{"compound": "amorphous SiO2 with 4.1 OH/nm²", "system": "(cyclopentadienyl)tris(dimethylamido)hafnium adsorbed on a full inhibitor layer of (dimethylamino)trimethylsilane (bound by SiMe3(NMe2) + H* → SiC3H9* + C2H7N; 2.8 per nm²), surface cell area 1.45 nm²", "method": "optB88-vdW//r²SCAN+rVV10", "remark": "not checked against measurements; one patch of a glass that a learned potential made; the slab has a lower form", "molecular adsorption energy, E(surface + molecule) − E(surface) − E(molecule) [eV]": -0.93}
{"compound": "amorphous Si3N4 surface with 4.3 NH2 nm⁻² and 4.3 NH nm⁻²", "system": "bis(cyclopentadienyl)dimethylhafnium adsorbed on a full inhibitor layer of acetylacetone (enol) (bound by Hacac + NH2* → C5H7O2* + NH3; 3.4 per nm²), less one molecule per cell,, surface cell area 1.16 nm²", "method": "rev-vdW-DF2//r²SCAN+rVV10", "remark": "not checked against measurements; one patch of a glass that a learned potential made; the slab has a lower form", "molecular adsorption energy, E(surface + molecule) − E(surface) − E(molecule) [eV]": -0.70}
{"compound": "amorphous TiO2 with 4.1 OH/nm²", "system": "tetrakis(dimethylamido)hafnium adsorbed on a full inhibitor layer of bis(dimethylamino)dimethylsilane (bound by SiMe2(NMe2)2 + H* → SiC4H12N* + C2H7N; 2.0 per nm²), less one molecule per cell,, surface cell area 1.46 nm²", "method": "HSE06-D3(BJ)//r²SCAN+rVV10", "remark": "not checked against measurements; one patch of a glass that a learned potential made", "molecular adsorption energy, E(surface + molecule) − E(surface) − E(molecule) [eV]": -2.00}
{"compound": "bare molybdenum(110)", "system": "MoCl5 adsorbed on a full inhibitor layer of 1,3-dimethylimidazol-2-ylidene (bound by IMe → C5H7N2* + ½ H2; 2.6 per nm²), less one molecule per cell,, surface cell area 1.54 nm²", "method": "optB88-vdW//r²SCAN+rVV10", "remark": "not checked against measurements", "molecular adsorption energy, E(surface + molecule) − E(surface) − E(molecule) [eV]": -5.15}